{"compound": "TlVO₂(SO₄)·3H₂O", "space_group": "P2₁, monoclinic", "method": "DFT (r2SCAN)", "electron Fröhlich coupling constant": 12.6, "Fröhlich α (holes)": 12.9, "average ħω_LO [meV]": 41}
{"compound": "Ba₃Sc₂TeO₉", "space_group": "P6₃mc, hexagonal", "method": "DFT (r2SCAN)", "electron Fröhlich coupling constant": 3.43, "E_b (electron polaron) [meV]": 192, "electron polaron effective mass [m_e]": 2.0, "average ħω_LO [meV]": 53}
{"compound": "Lu₃ScO₆", "space_group": "R3̄, rhombohedral", "method": "DFT (r2SCAN)", "electron Fröhlich coupling constant": 1.65, "E_b (electron polaron) [meV]": 127, "electron polaron effective mass [m_e]": 0.67, "Fröhlich α (holes)": 4.87, "stabilisation energy of the hole polaron [meV]": 393, "average ħω_LO [meV]": 75}
{"compound": "CdBeTe2", "space_group": "P-4m2", "method": "r2SCAN+rVV10 and r2SCAN", "electron Fröhlich coupling constant": 0.482, "E_b (electron polaron) [meV]": 13, "electron polaron effective mass [m_e]": 0.33, "Fröhlich α (holes)": 0.553, "stabilisation energy of the hole polaron [meV]": 15, "polaron effective mass m_p* (holes) [m_e]": 0.47}